DFT results

Calculations on ScPdAg [Cmcm] (+4.5% shear strain between [010] and [100]) with DFT (PBEsol) yield a lowest optical phonon at the zone centre (negative if imaginary) of 59.22 cm⁻¹.

Calculations on monoclinic Sn3Si5GeC3 [Cm] (-3% isotropic strain within the (001) plane) with PET-OMAD-S (machine-learned potential) yield a lowest optical phonon at the zone centre (negative if imaginary) of 96.07 cm⁻¹.

Calculations on rhombohedral Pb2Zn4S5Se [R3m] (with the lattice vectors of Hg2Zn4S5Se) with PET-MAD-S 1.6 (machine-learned potential) yield a lowest optical phonon at the zone centre (negative if imaginary) of -46.79 cm⁻¹.

With HSE06 hybrid DFT, we obtain for tetragonal Pt2AuCu [P4/mmm] a lowest optical phonon at the zone centre (negative if imaginary) of 98.18 cm⁻¹.